First-principles data

formula; space group; system; functional; result
Ca2AgGa3Al4; C222; -; HSE06; near-Fermi-level density of states (DOS, window half-width ≈ 0.4 eV) 0.226 states/eV per atom
WTiMo2Te8; P-6m2; -; optB86b-vdW; near-Fermi-level density of states (DOS, window half-width ≈ 0.4 eV) 0.298 states/eV per atom
Hf2ZnC; P21/m; -; PBEsol; near-Fermi-level density of states (DOS, window half-width ≈ 0.4 eV) 0.418 states/eV per atom
Hf8C3N3; P-1, no. 2; neutral carbon-site vacancy (site 1 of 2), supercell of 28 atoms; HSE06; near-Fermi-level density of states (DOS, window half-width ≈ 0.4 eV) 0.362 states/eV per atom
Hf2Ta3Ge4; P21/c, no. 14; neutral tantalum antisite on the germanium site (next to 1 Ge, 3 Hf and 5 Ta), supercell of 36 atoms; HSE06; near-Fermi-level density of states (DOS, window half-width ≈ 0.4 eV) 0.287 states/eV per atom
Hf3Ti2Se9Te; P3m1; neutral Se vacancy (site 1 of 9), 45-atom cell; SG4; near-Fermi-level density of states (DOS, window half-width ≈ 0.4 eV) 0.385 states/eV per atom
Sc5Pd4Si6; C2/m, no. 12; titanium-for-scandium substitution (12-fold site), 1/10 substitution; r2SCAN; near-Fermi-level density of states (DOS, window half-width ≈ 0.4 eV) 0.308 states/eV per atom
Pd7B3; P63mc, no. 186; neutral boron-site vacancy, supercell of 40 atoms; PBEsol; near-Fermi-level density of states (DOS, window half-width ≈ 0.4 eV) 0.371 states/eV per atom
TaNiGa; P31m, no. 157; -; LDA; near-Fermi-level density of states (DOS, window half-width ≈ 0.4 eV) 0.593 states/eV per atom
PtPdTeSe3; Pc, no. 7; neutral palladium interstitial, supercell of 24 atoms; r²SCAN-L; near-Fermi-level density of states (DOS, window half-width ≈ 0.4 eV) 0.375 states/eV per atom
CoAgCu3; I4mm, no. 107; neutral copper-site vacancy (next to 4 Ag, 4 Co and 4 Cu), supercell of 25 atoms; PBEsol; "near-Fermi-level density of states (DOS, window half-width ≈ 0.4 eV) 0.691 states/eV per atom; spin polarization near the Fermi level -56.76 %; net spin magnetic moment per cell 8.258 μ_B; maximum local spin moment 1.691 μ_B"
InCoTiSe3; P21/m; neutral In interstitial, 36-atom cell; r2SCAN; "near-Fermi-level density of states (DOS, window half-width ≈ 0.4 eV) 0.293 states/eV per atom; spin polarization near the Fermi level -23.36 %; net spin magnetic moment per cell 9.153 μ_B; maximum local spin moment 1.610 μ_B"
TiNb3; Fm-3m, no. 225; neutral niobium-site vacancy (next to 4 Nb and 4 Ti), supercell of 32 atoms; HSE06; near-Fermi-level density of states (DOS, window half-width ≈ 0.4 eV) 1.226 states/eV per atom
Au5Ag7; Pmm2, no. 25; -; r²SCAN-L; near-Fermi-level density of states (DOS, window half-width ≈ 0.4 eV) 0.268 states/eV per atom
SnGe11; Pmm2, no. 25; -; PBEsol; near-Fermi-level density of states (DOS, window half-width ≈ 0.4 eV) 0.056 states/eV per atom
In4N2PSb; Amm2; As substituting for Sb, 1 in 4; MVS; near-Fermi-level density of states (DOS, window half-width ≈ 0.4 eV) 0.097 states/eV per atom
Ti4GeC2P; P-6m2; neutral Ge interstitial, 32-atom cell; optB86b-vdW; near-Fermi-level density of states (DOS, window half-width ≈ 0.4 eV) 0.440 states/eV per atom
ZrTi4Ir; C2/m, no. 12; -; LDA; near-Fermi-level density of states (DOS, window half-width ≈ 0.4 eV) 1.208 states/eV per atom
L11 PdAg; R-3m, no. 166; copper-for-palladium substitution, 1/16 substitution; r2SCAN; near-Fermi-level density of states (DOS, window half-width ≈ 0.4 eV) 0.411 states/eV per atom
V5RhPt4; P4/mmm; Zn substituting for Pt (site 1 of 2), 25% Zn; vdW-DF-cx; near-Fermi-level density of states (DOS, window half-width ≈ 0.4 eV) 0.864 states/eV per atom
Ti3NbS8; P-3m1; -; optPBE-vdW; "near-Fermi-level density of states (DOS, window half-width ≈ 0.4 eV) 0.415 states/eV per atom; TiS2–NbS2 mixing energy (P-3m1 endmembers as reference) 1.252 meV/atom"
Mg4NiAu2; R-3m, no. 166; -; LDA (VWN); near-Fermi-level density of states (DOS, window half-width ≈ 0.4 eV) 0.368 states/eV per atom
Ti3S4Se2; P3m1, no. 156; -; r²SCAN+SOC; near-Fermi-level density of states (DOS, window half-width ≈ 0.4 eV) 0.225 states/eV per atom
FeRh2Pt; P4/mmm, no. 123; neutral iron-site vacancy, supercell of 32 atoms; LDA (VWN); "near-Fermi-level density of states (DOS, window half-width ≈ 0.4 eV) 1.129 states/eV per atom; spin polarization near the Fermi level 9.50 %; net spin magnetic moment per cell 26.43 μ_B; maximum local spin moment 3.093 μ_B"